Calculated properties

Crystal  Space group  Case  Method  Remark  Result
Be2Cd3SSe4  I-4m2, #119  -1.5% equibiaxial strain in (001)  DFT-PBEsol  -  direction-averaged hole mass mh (harmonic mean) 0.260 m_0; strain energy 2.446 meV per atom; average in-plane stress (σxx + σyy)/2 (tensile > 0) -1.081 GPa
cubic K2TeBr6  Fm-3m  -3% uniaxial strain along [001], other dimensions held  DFT-PBEsol  -  direction-averaged hole mass mh (harmonic mean) 1.133 m_0; strain energy 2.033 meV per atom; uniaxial stress (+ tensile, − compressive) -0.674 GPa
KBrF6  R-3m, #166  -  DFT-PBEsol  -  direction-averaged hole mass mh (harmonic mean) 2.792 m_0
CTe2  Pbcn, #60  -  DFT (LDA)  -  direction-averaged hole mass mh (harmonic mean) 0.458 m_0
rhombohedral Al4C3  R-3m, #166  shear strain of +2.25% between the [0001] and [11-20] directions  DFT-r2SCAN  -  direction-averaged hole mass mh (harmonic mean) 0.745 m_0; strain energy 2.094 meV per atom; shear stress 2.620 GPa
delafossite LaCuO2  R-3m  +1.5% biaxial strain in the (11-20) plane  DFT-PBEsol  doubtful  direction-averaged hole mass mh (harmonic mean) 2.113 m_0
zircon-type LuVO4  I41/amd  -0.5% uniaxial strain along [110]  DFT-r2SCAN  doubtful  direction-averaged hole mass mh (harmonic mean) 6.456 m_0
ScAl4N5  Immm, #71  -1.2% equibiaxial strain in (001)  DFT-PBEsol  -  direction-averaged hole mass mh (harmonic mean) 0.506 m_0; optical transition energy (median) 8.183 eV; strain energy 5.038 meV per atom; average in-plane stress (σxx + σyy)/2 (tensile > 0) -7.495 GPa
Bi12HfO20  I23  +2.4% biaxial strain in the (001) plane  DFT-PBEsol  -  direction-averaged hole mass mh (harmonic mean) 1.042 m_0; strain energy 6.614 meV per atom; average in-plane stress (σxx + σyy)/2 (tensile > 0) 2.908 GPa
Pb3Cd2S3Te2  R3m, #160  under uniaxial strain of +3% in the [1-100] direction  DFT-PBEsol  -  direction-averaged hole mass mh (harmonic mean) 0.443 m_0; strain energy 3.296 meV per atom; uniaxial stress (+ tensile, − compressive) 1.372 GPa
Y2MnZrS6  R3, #146  -  DFT (LDA)  -  direction-averaged hole mass mh (harmonic mean) 0.978 m_0; largest single-site spin moment (m_max) 4.293 Bohr magnetons
Cs2LiRhF6  Fm-3m, #225  -  DFT (LDA)  doubtful  direction-averaged hole mass mh (harmonic mean) 7.224 m_0
Cs3NbO4  Imm2, #44  +1.5% equibiaxial strain in (001)  DFT-r2SCAN  doubtful  direction-averaged hole mass mh (harmonic mean) 5.073 m_0
ScO2  C2/m, #12  -2.4% equibiaxial strain in (001)  DFT-HSE06  doubtful  direction-averaged hole mass mh (harmonic mean) 2.205 m_0
Ag3LaGa2O6  C2/m, #12  under uniaxial strain of +2% in the [100] direction  DFT-r2SCAN  -  direction-averaged hole mass mh (harmonic mean) 1.365 m_0; strain energy 2.538 meV per atom; uniaxial stress (+ tensile, − compressive) 2.906 GPa
SrNiO3  P63mc, #186  -  WC  -  direction-averaged hole mass mh (harmonic mean) 3.791 m_0
K2Ti4O9  C2/m, #12  -  r²SCAN+D3(BJ)  doubtful  direction-averaged hole mass mh (harmonic mean) 5.052 m_0
LiIn5S4Se4  P-42m, #111  +2% axial strain along [110] at fixed cross-section  DFT-r2SCAN  doubtful  direction-averaged hole mass mh (harmonic mean) 0.571 m_0
Ba2GaO3Br  P4/nmm  -  DFT-r2SCAN  -  direction-averaged hole mass mh (harmonic mean) 1.766 m_0
MgNa2SiSe4  I-42m, #121  -  DFT-PBEsol  -  direction-averaged hole mass mh (harmonic mean) 1.075 m_0; GH 4.41 GPa; E_Hill 12.69 GPa; elastic constant C11 39.53 GPa; elastic constant C12 33.90 GPa
Zn3V2O8  C2/m, #12  -  mBJ  -  direction-averaged hole mass mh (harmonic mean) 2.574 m_0
YLuH2O2S2  Pm  -  DFT-r2SCAN  -  direction-averaged hole mass mh (harmonic mean) 1.005 m_0; optical transition energy (median) 7.253 eV
Li2CuAsS4  Pc, #7  -  DFT-PBEsol  doubtful  direction-averaged hole mass mh (harmonic mean) 1.568 m_0
C4H8N2O3  P21, #4  P = 1 GPa  rVV10  -  direction-averaged hole mass mh (harmonic mean) 2.485 m_0